Simulation summary

compound & symmetry & method & result \\
\hline
tetragonal Mn3 Ta1 Ti2 & P4/mmm, #123 & PBEsol & near-Fermi-level density of states (DOS, window half-width ≈ 0.2 eV) 0.864 states/eV per atom; G$_{H}$ 84.51 GPa; Young's modulus E in the Hill approximation 224.2 GPa; C11 396.4 GPa; C12 128.8 GPa; C13 124.8 GPa \\
rhombohedral Bi1 P1 Sc2 & R$\bar{3}$m, #166 & r²SCAN+SOC & near-Fermi-level density of states (DOS, window half-width ≈ 0.2 eV) 0.331 states/eV per atom; mean Fermi velocity ⟨v$_{F}$⟩ 4.816 10⁵ m/s \\